{"formula": "Cu2 Hg1 S2 Se2 Sn1", "sg": "Fmm2", "xc": "PET-OMat-S (machine-learned potential)", "volume [Å³/atom]": 23.6}
{"formula": "P1 Rh1 Th1", "sg": "F-43m", "xc": "MACE-MPA-0 (machine-learned potential)", "volume [Å³/atom]": 21.4}
{"formula": "Sn7Ge6Si", "sg": "R3m", "xc": "PET-MAD-S 1.6 (machine-learned potential)", "volume [Å³/atom]": 28.8}
{"formula": "Cu3 Ta1", "sg": "Pmmn", "xc": "PBEsol", "volume [Å³/atom]": 12.9}
{"formula": "AgInSn", "sg": "F-43m", "xc": "r2SCAN", "volume [Å³/atom]": 24.6}
{"formula": "FeCo2Ni9", "sg": "P4/mmm", "case": "at 4 GPa", "xc": "SevenNet-0 (machine-learned potential)", "volume [Å³/atom]": 10.7}
{"formula": "NbRu3O8", "sg": "C2/m", "case": "-1% biaxial strain in the (001) plane", "xc": "r2SCAN", "volume [Å³/atom]": 10.8}
{"formula": "Na2InAlS4", "sg": "I-4", "xc": "vdW-DF3-opt2", "volume [Å³/atom]": 24.3}
{"formula": "Sn2 Te3", "sg": "P1", "xc": "PBEsol", "volume [Å³/atom]": 30.8}
{"formula": "Ni2O3 (nickel sesquioxide)", "sg": "Cmcm", "xc": "PBEsol", "volume [Å³/atom]": 8.5}
{"formula": "Mg2 O3 Te2 Zn3", "sg": "P1", "xc": "HSE06", "volume [Å³/atom]": 17.4}
{"formula": "MoNbCSi", "sg": "R3m", "case": "at 3 GPa", "xc": "MACE-MPA-0 (machine-learned potential)", "volume [Å³/atom]": 13.1}
{"formula": "Be2 Na1 P3 Zn2", "sg": "R3m", "case": "R3m ordered phase, 67% dissimilar pairs", "xc": "HSE06", "volume [Å³/atom]": 16.8}
{"formula": "Al4 As1 B1 N4", "sg": "R3m", "xc": "MACE-MPA-0 (machine-learned potential)", "volume [Å³/atom]": 12.1}
{"formula": "RbNa2VO4", "sg": "I-42m", "xc": "PET-MAD-S 1.6 (machine-learned potential)", "volume [Å³/atom]": 15.6}
{"formula": "Ag2 Ba1 Cu2 Eu1 Ge4", "sg": "C222", "case": "uniaxial [001] strain of -1%", "xc": "PBEsol", "volume [Å³/atom]": 19.7}